DFT results

When tricarbonyl(1,3-cyclohexadiene)ruthenium adsorbed on bare W(110) (1.13 nm² cell) is calculated with r2SCAN+rVV10, the shortest C–W distance between the molecule and the surface (C in the molecule, W in the surface) is 2.15 Å, the shortest O–W distance between the molecule and the surface (O in the molecule, W in the surface) is 2.13 Å, the largest relative C–O bond length change (elongation) in the adsorbed molecule is 19 % and the total Bader charge of the adsorbed molecule is -3.24 e.